Simulation summary

Within TM, tetragonal Sr4GeS5 (I4, tetragonal) (remark: doubtful: the cell isn't fully relaxed) is found to have a formation energy of -1.85 eV per atom.
cubic Ca2AgCd (Fm-3m, cubic) was studied in r²SCAN, where its volume per atom equals 26.4 A^3/atom.
monoclinic ordered GaP0.5Sb0.5 (Cm, monoclinic) was studied in LDA, where its theoretical VBM–CBM gap equals 0.44 eV.
Within HSE12s, tetragonal AgCu2AlS4 (I-42m, tetragonal) is found to have a density of electronic states g(E) within roughly 0.2 eV on either side of the Fermi level of 0.631 states/eV per atom.
Within GAM, tetragonal CaPdAl6 (P4/mmm, tetragonal) (remark: doubtful: it relaxed to a cell whose proportions differ from the given one's by over 8%) is found to have a density of electronic states g(E) within roughly 0.2 eV on either side of the Fermi level of 0.310 states/eV per atom.
Within r2SCAN+D3(BJ), β-SeO2 (biaxially strained by -0.8% in the (001) plane) (remark: without LO-TO splitting) is found to have a maximum zone-center phonon frequency (no LO-TO splitting) of 932 cm^-1.
Within PBEsol, tetragonal RbNa2CuSe2 (I4mm, tetragonal) is found to have a theoretical E_g (direct) of 1.956 eV.
Within r²SCAN, monoclinic Ba2CuNiO4 (C2/m, monoclinic) (biaxially strained by -3% in the (001) plane, cell otherwise fixed) is found to have a maximum atom-resolved spin moment of 0.560 μ_B, an energy difference ΔE with respect to the unstrained lattice of 21.40 meV/atom and an average in-plane stress (tensile positive) of -7.745 GPa.